With HSE06, we obtain for trigonal B2H2O3Sn [P31m] a computed minimum vertical band gap of 5.140 eV and a hole effective mass (harmonic mean over directions) of 0.502 m₀.
With LDA (VWN), we obtain for tetragonal BeBr4Li2 [I-42m] a computed electronic band gap of 4.74 eV.
With HSE06, we obtain for Mo4Ru3Al [P4/mmm] a computed electronic band gap of 0.00 eV.
With r2SCAN, we obtain for AlB3N4 [P-4m2] (+3.6% biaxial strain in the (001) plane) an atomic volume of 7.3 Å³/atom.
With PET-OMat-S (machine-learned potential), we obtain for tetragonal Cu4Hg [I4/m] (-2% strain applied along the [110] axis) a min. optical phonon freq. at Γ (imag. as negative) of 94.82 cm-1.
Calculations on tetragonal GaHf4Rh [P4/mmm] with PBEsol+DMFT yield a largest persistent d-electron local moment in the paramagnet of 0.050 μB, an instantaneous d-shell moment (maximum over sites) of 1.223 μB and a mass enhancement m*/m of 1.018.
With mBJ, we obtain for AgZnAsO4 [I-4] (-0.75% biaxial strain in the (001) plane) a computed minimum vertical band gap of 3.238 eV.
With PBEsol, we obtain for tetragonal Pt4Si3SnTi4 [I-42m] a hole effective mass (harmonic mean over directions) of 0.744 m₀, a G_Hill of 70.92 GPa, a Young's modulus (Voigt–Reuss–Hill average) of 186.9 GPa, a C11 of 237.6 GPa and a C12 of 136.5 GPa.
With PBEsol+DMFT, we obtain for Nb2VC3 [P4/mmm] a largest persistent d-electron local moment in the paramagnet of 0.222 μB, an instantaneous d-shell moment (maximum over sites) of 1.789 μB and a mass enhancement m*/m of 1.184.
With EAM (force field), we obtain for tetragonal Fe2NiPt5 [I4/mmm] a polycrystalline transverse sound velocity of 1.955 km s⁻¹ and a θ_D from the mean sound velocity of 276.6 K.
Calculations on tetragonal CaGa2NiPt [I-4m2] with HSEsol yield a min. optical phonon freq. at Γ (imag. as negative) of 115.6 cm-1.
Calculations on tetragonal AgF4Y [P4/mmm] with HSE06 yield a computed minimum vertical band gap of 4.793 eV and a median optical transition energy E_med of 14.11 eV.